Computed values

compound  system  functional  remark  Arrhenius activation energy of the surface reaction starting from the adsorbed state at 250 °C [eV]  log₁₀ of the Arrhenius prefactor for the surface reaction starting from the adsorbed state, in s⁻¹, at 250 °C  base-10 logarithm of the unimolecular rate constant from the adsorbed state in s⁻¹ at 250 °C  log10(k_rev/s⁻¹) at 250 °C  log10 γ (γ = reaction probability per collision) at 250 °C
amorphous SiO2 with 4.1 OH per nm²  reaction O-H* + Cu(hfac)2 → O-Cu(hfac)* + Hhfac (Cu(hfac)2 = bis(hexafluoroacetylacetonato)copper) at a full inhibitor layer of (dimethylamino)trimethylsilane (bound by SiMe3(NMe2) + H* → SiC3H9* + C2H7N; 2.8 per nm²), less one molecule per cell,, 1.45 nm² cell, gas at 10 Pa  transition-state theory on r2SCAN+rVV10  not checked against measurements; an unconfirmed saddle; one patch of a glass that a learned potential made; the slab has a lower form; with estimated vibrations  1.17  12.2  1.0  11.7  -9.1